{"formula": "marcasite-type FeSe2", "case": "at a pressure of 2 GPa", "xc": "DFT-r2SCAN", "remark": "without LO-TO splitting", "maximum zone-center phonon frequency (no LO-TO splitting) [1/cm]": 326}
{"formula": "Al2PN", "sg": "P-4m2", "xc": "DFT (LDA)", "volume [Å^3/atom]": 14}